- Y$_2$Sc$_3$N$_5$ (yttrium scandium nitride) (Immm): PBE volume 12.9 Å³ per atom
- Nb$_2$Ta$_2$CN$_3$ (I4/mmm), P = 10 GPa: r2SCAN lattice constant a 4.383 Å, lattice constant c 8.771 Å, density 11.86 g/cm³, mean distance to the nearest neighbour 2.172 Å
- Al2SbAs (P-4m2): r2SCAN bulk modulus 64 GPa
- Na$_2$AgSn intermetallic (P6$_3$/mmc), lattice parameters set to Na$_2$MgSn values: PBE mean distance to the nearest neighbour 3.135 Å, mean distance from the Ag site to its 3 nearest neighbours 2.928 Å
- BaHF (F$\bar{4}$3m): PET-MAD-S 1.6 (machine-learned potential) lowest optical phonon at the zone centre (negative if imaginary) 186.7 cm⁻¹
- YFeTe$_3$ (yttrium iron telluride) (Pm$\bar{3}$m): LDA (remark: doubtful) net moment 0.30 μB per atom
- Si$_2$CO$_6$ (C222): HSE06@PBE calculated smallest direct gap 7.965 eV
- Na2Y2Mn3O10 (I4/mmm): r2SCAN largest spin moment on one atom 2.750 μB